Calculated properties

PBEsol gives the band of the umbrella of SiH3 bonded to Si (one mode per cell) at the reacting site after the step Si2H6(g) → Si2H5* + H* (at neighbouring atoms of two dimers in one row (bare Si and bare Ge)) on pristine Si(001)(2×1) (2.4 nm² cell) (remark: the product may have lower forms) a harmonic normal-mode frequency of 757 cm-1. ωB97M-V//ωB97X-D3(BJ) gives the gas-phase dissociative electron attachment e⁻ + SeH(SiH3) → SeH⁻ + SiH3 (remark: not checked against measurements) a 0 K thermochemical threshold energy of 1.14 eV. r2SCAN predicts that an O atom (bonded to 1 Ga and 2 Zn; to 1 Ga and 3 Zn without the defect; 3.53 Å from the defect) at interstitial H (charge +1; as a hydroxyl; nearest metals Zn at 2.3 Å, Zn at 2.6 Å, Zn at 2.6 Å, In at 2.7 Å and In at 2.8 Å) in a-InGaZnO (In:Ga:Zn = 1:1:2) (remark: such values missed their lab check; a learned potential made the glass) has a C_Q(¹⁷O) of -5.61 MHz and an EFG asymmetry parameter η of 0.61. PBE0-D3(BJ)//ωB97X-D3(BJ) gives the gas-phase dissociative ionization e⁻ + Ge(O)Me2 → Ge(O)Me + CH3⁺ + 2 e⁻ (remark: not checked against measurements) a 0 K thermochemical threshold energy of 12.78 eV. harmonic transition-state theory on r²SCAN+rVV10//rev-vdW-DF2 predicts that the reaction of Ti(N(CH3)2)2Cl2* with AlI3* to give Ti(N(CH3)2)2Cl* and AlClI3* on Al-terminated γ-TiAl(110) (remark: the same calculation in rev-vdW-DF2 missed its lab check on barriers; a bond is so stretched that an adsorbate may be little more than its pieces; only an estimate, as no saddle converged; the slab's lower magnetic state isn't used; a reactant or product has no intact minimum) has a log10 of the reverse rate constant in s⁻¹ at 300 °C, per site at unit coverages of 1.4. rev-vdW-DF2 gives the reaction CH3CNCH3* + O* → CH3NCCH2* + OH* on the Cu(111) surface a C-H bond length in the transition state (breaking bond) of 1.45 Å, a H-O separation at the saddle point for the nascent bond of 1.22 Å, a magnitude of the imaginary frequency at the transition state in the rigid-slab approximation of 1364 cm-1, a net Bader charge on the adsorbate in the activated complex of -1.28 e and a ZPE correction to E_a,fwd of -0.14 eV. HSE06 on r²SCAN geometries predicts that an O atom (bonded to 4 In; 2.97 Å from the defect) at interstitial H (charge +1; as a hydroxyl; nearest metals Zn at 2.5 Å, In at 2.6 Å, Ga at 2.6 Å, In at 3.3 Å and Ga at 3.4 Å) in a-InGaZnO (In:Ga:Zn = 4:2:3) (remark: such values missed their lab check; a learned potential made the glass; includes a lasting rearrangement of the glass) has a C_Q(¹⁷O) of 2.62 MHz. r²SCAN+rVV10 gives ZrO2 (polar orthorhombic Pca2₁) doped with Mg on 3.12% of the cation sublattice and charge-balanced by vacancies on 1.56% of O sites (clamped to the polar phase's (001) plane at -2% biaxial strain, in its own lowest orientation, one quasi-random Zr31MgO63 cell) an average Bader charge of Mg of 1.77 e, an average Bader charge of Zr of 2.69 e and an average Bader charge of O of -1.35 e. PBEsol on r²SCAN geometries gives a silicon substitutional on nitrogen (Si(N)) in hafnium mononitride (HfN) (Fm-3m) (remark: not checked against measurements) a solution energy of Si relative to bulk Si and N2 of 5.97 eV. ωB97M-V/C-PCM//B3LYP-D4 predicts that the cleavage of the Sn–O bond by aqueous F⁻ in the Sn(OH)3-OSn(OH)3 cluster model of SnO2 (2 further explicit waters, etchant at 1 mol/L, a path on which the metal first binds the new group) (remark: this method missed its lab check; includes the metal's uptake of water; the metal may hold too few waters; forms with a further bridge, which can be much lower, were left out) has a ΔG_RC relative to isolated reactants (T = 25 °C) of -87.9 kJ/mol, a Gibbs free energy of the first transition state (Sn-F bond formation and H transfer) relative to the separated reactants at 25 °C of -74.8 kJ/mol, a relative free energy of the pre-cleavage intermediate carrying a new non-aqua ligand on the metal (25 °C, sum of isolated reactants set to zero) of -132.5 kJ/mol, a G_rel(TS2) at 25 °C (Sn–O bond rupture, isolated reactants = 0) of -83.7 kJ/mol and a Gibbs free energy of the product complex relative to the separated reactants at 25 °C of -91.7 kJ/mol. ωB97M-V/SMD//B3LYP-D4 with no outer waters predicts that [CoCl(OH)(H2O)3](aq) (trigonal bipyramidal, quartet) has an IAO-derived charge on the cobalt atom of 1.35 e, a partial charge of the coordinated chlorine atom in the intrinsic atomic orbital basis of -0.80 e, an IAO charge per coordinated H2O (avg.) of 0.07 e, a net charge of the coordinated OH group in the intrinsic atomic orbital basis of -0.77 e, a most positive IAO partial charge among the hydrogen atoms of 0.437 e and a Co atomic spin density of 2.75. rev-vdW-DF2 gives the reaction CH3CHC(O)CCHCHC* → CH3CC(O)CCHCHC* + H* on Ir(111) a C-H bond length in the transition state (breaking bond) of 1.50 Å, a magnitude of the imaginary frequency at the transition state in the rigid-slab approximation of 669 cm-1, a net Bader charge on the adsorbate in the activated complex of -0.64 e and a ZPE correction to E_a,fwd of -0.15 eV. transition-state theory on ωB97M-V//r²SCAN+rVV10 gives the reaction [C4H9S]* + Hf(MeCp)2Me2 → Me* + [C4H9S]Hf(MeCp)2Me (Hf(MeCp)2Me2 = dimethylbis(methylcyclopentadienyl)hafnium) at a full inhibitor layer of butanethiol (bound by BuSH + OH* → C4H9S* + H2O; 3.3 per nm²), less one molecule per cell, on a-HfO2 with an OH site density of 6.7 sites/nm² (1.19 nm² cell, gas at 10 Pa) (remark: not checked against measurements; one patch of a glass that a learned potential made; with estimated vibrations) a log10(k/s⁻¹) from the adsorbed state at 250 °C of 0.4. HSE06 predicts that a cadmium substitutional on silicon (Cd(Si)) in 4H-carborundum (on the 2b site with 4 C neighbours at a mean 1.89 Å) has a zero-phonon line energy E_ZPL for capture of an electron by the defect with charge -1 of 1.74 eV, a d_FC (electron capture, initial charge state -1) of 0.34 eV, a mean phonon energy ħω for electron capture at q = -1 of 83 meV, a lower-bound estimate of the Huang–Rhys parameter S for electron trapping in charge state -1 of 4.1, a classical barrier for electron capture by multiphonon emission at a center of charge -1 of 1.43 eV and a PL peak position for radiative electron capture by the -1 charge state of 1.40 eV. r²SCAN+rVV10 predicts that HfI4 adsorbed on TiN(111) terminated by a complete O layer on the sites of the next N layer (coverage 1.08 per nm², intact) (remark: an idealized termination; at best metastable, as a reacted form is lower in r2SCAN+rVV10; a bond of the surface opens) has a q_ads (Bader, net) of 0.18 e and a work function shift upon adsorption of -0.44 eV. r²SCAN+rVV10 gives phenol adsorbed on bare C54-TiSi2(001) (coverage 0.64 per nm², intact) (remark: the thin slab distorts; the surface is metastable, as it has a lower form) a q_ads (Bader, net) of -1.50 e and a work function shift upon adsorption of -0.19 eV. B2GP-PLYP-D3(BJ)//ωB97X-D3(BJ) predicts that the formation of F⁻ and neutral HfF3(py) by DEA to HfF4(py) in the gas phase (py: pyridine) (remark: not checked against measurements) has a 0 K thermochemical threshold energy of 3.41 eV. HSE06 ΔSCF predicts that a Si atom (bonded to 4 Si at 2.34 to 2.35 Å; 2.6 Å from the defect's centre; 1.3 Å into the Si from the interface) at interstitial H (charge -1; 3.0 Å into the Si from the interface) in a stack of Si(111) with an overlayer of SiO2 (remark: atoms' shifts narrowly missed their lab check; one small model of the interface; the frozen core made Si's shifts 12% too large in test molecules) has a Si 2p binding energy shift with respect to the same atom without the defect of -0.61 eV. ωB97M-V/SMD//B3LYP-D4 with no outer waters predicts that the aqueous equilibrium [B(OH)4]⁻ + C6H6O2 ⇌ [B(C6H4O2)(OH)2]⁻ + 2 H2O (ligand, in any protonation state: catecholate) (remark: not checked against measurements, and ωB97M-V/SMD's mean absolute error on binding constants is 8.1 log units) has a common logarithm of the reaction equilibrium constant at 25 °C of 6.9 and a ΔG°_rxn(25 °C) of -39.6 kJ/mol. ωB97M-V//ωB97X-D3(BJ) gives gaseous Rh(iPr-amd)(CO) (name: carbonyl(N,N'-diisopropylacetamidinato)rhodium) an energy change of the cation on relaxation from the neutral geometry of -0.33 eV and an anion relaxation energy (E_relaxed − E_neutral geometry) of -0.44 eV. scalar-relativistic r²SCAN gives a single gas-phase pair of neutral Xe and Bi atoms (lowest electronic state found, relative to the separate atoms) (remark: not checked against measurements; lacks spin-orbit coupling, which matters here) a pair potential V(r) at r = 3.25 Å of 0.381 eV, a pair potential V(r) at r = 3.5 Å of 0.163 eV, a pair potential V(r) at r = 3.75 Å of 0.060 eV and a pair potential V(r) at r = 4 Å of 0.014 eV. r²SCAN-D4//ωB97X-D3(BJ) predicts that electron-impact ion-pair formation from gas-phase YH2(NH2) yielding YH2⁺ and NH2⁻ (remark: not checked against measurements) has a 0 K thermochemical threshold energy of 9.87 eV. r2SCAN predicts that a Ga atom (bonded to 4 O; 3.72 Å from the defect) at an O vacancy (charge 0; the missing O was bonded to 1 Ga and 3 Zn; nearest metals Ga at 1.5 Å, Zn at 1.5 Å, Zn at 2.6 Å, Zn at 2.7 Å and Ga at 3.6 Å) in amorphous-phase InGaZnO4 (remark: such values missed their lab check; a learned potential made the glass) has a ⁷¹Ga quadrupolar coupling constant C_Q of 8.6 MHz and an EFG asymmetry parameter η of 0.67. scalar-relativistic r²SCAN gives a single gas-phase pair of neutral Na and Au atoms (lowest electronic state found, classical scattering by the repulsive part of the potential, by centre-of-mass energy) (remark: not checked against measurements) a momentum-transfer cross section at 100 eV of 3.78 Å², a momentum-transfer cross section at 300 eV of 2.28 Å², a momentum-transfer cross section at 1000 eV of 1.17 Å² and a momentum-transfer cross section at 3000 eV of 0.584 Å².